Calculated properties

## monoclinic NiRh<sub>5</sub>Ga<sub>6</sub> intermetallic (space group C2/m, no. 12)
DFT-r2SCAN results
volume-specific absorption cross-section σ<sub>abs</sub>/V of a small sphere in H₂O (400–700 nm): 17 μm²/μm³
volume-specific absorption cross-section σ<sub>abs</sub>/V of a small sphere in H₂O (700–1350 nm): 6.9 μm²/μm³